When an O atom (of a hydroxyl; neighbours Zn at 1.97 Å (which has 5 O), Zn at 2.16 Å (4 O), In at 2.22 Å (6 O); H at 0.984 Å; 0.98 Å from the defect) at interstitial H (charge +1; as a hydroxyl; nearest metals Zn at 2.4 Å, In at 2.5 Å, Zn at 2.5 Å, Ga at 2.6 Å and Zn at 2.7 Å) in amorphous phase of In-Ga-Zn-O with 3:2:1 cation stoichiometry (1 eV broadening applied, energy calibrant: measured ZnO peak) is calculated with LAK with a full core hole on r2SCAN geometries (remark: such values missed their lab check; a learned potential made the glass), the oxygen K-edge photoabsorption onset (defined by σ reaching 0.25 Mb) is 533.79 eV, the O K-edge absorption centroid position in the 528–548 eV window is 539.38 eV and the photon energy hν of the single maximum in the O K-edge photoabsorption cross-section is 537.8 eV.